Simulation summary

- BaPtAu4 (Cmmm): WC density of states N(E) averaged over approximately EF ± 0.2 eV 0.298 states/eV per atom
- Ag2AsGaO4 (P-3m1): DFT (PBEsol) me* 0.49 m_0
- Cs2MoOCl5 (I4mm): HSE06 hybrid DFT lattice parameter a 7.396 Å, c lattice constant 10.46 Å, density ρ 3.220 g cm⁻³, avg. NN distance rNN 2.540 Å
- Y2AuO2 (I4/mmm): MACE-MPA-0 (machine-learned potential) (remark: without LO-TO splitting) top zone-centre optical mode 473 1/cm
- NaMg2AlSe4 (I-42m): DFT (PBEsol) cell volume per atom 26.1 A^3/atom
- InAl3N3Sb (Pm): HSE06 hybrid DFT (remark: doubtful: it includes the strain energy of another functional's geometry) E_form -0.53 eV per atom
- Ga2GeTe (I-42d), +1% (001) biaxial strain: HSE06 hybrid DFT cell volume per atom 27.1 A^3/atom
- CsScCdBr6 (P312), same cell size and shape as CsScCdCl6: evGW0@r2SCAN computed minimum direct energy gap 6.333 eV
- In3AlPAs3 (Pmm2): DFT (PBEsol) cell volume per atom 26.0 A^3/atom
- Cd3Mg2Te5 (Imm2): DFT (PBEsol) min. optical phonon freq. at Γ (imag. as negative) 29.55 1/cm, average κL at 300 K 3.770 W/m·K, mean κ_lat of the monoisotopic crystal at T = 300 K 3.823 W/m·K
- baddeleyite-type titanium dioxide (P21/c), (001) in-plane biaxial strain of +3%, no out-of-plane cell relaxation: r2SCAN meta-GGA min. optical phonon freq. at Γ (imag. as negative) 119.7 1/cm
- Cd2SeTe (I-42d), at 0.5 GPa: r2SCAN+SOC cell volume per atom 31.5 A^3/atom
- NbCu (P4/mmm): r2SCAN meta-GGA cell volume per atom 14.8 A^3/atom
- CaPt2SiGe (I4mm): HSE06 hybrid DFT E_form -0.90 eV per atom
- Ca2SnTe3 (Immm), uniaxial strain ε = +1% along [010]: MGGAC computed VBM–CBM gap 1.54 eV
- Ba2ZnO3 (Immm), same cell size and shape as Sr2ZnO3: HSE06 hybrid DFT computed VBM–CBM gap 1.67 eV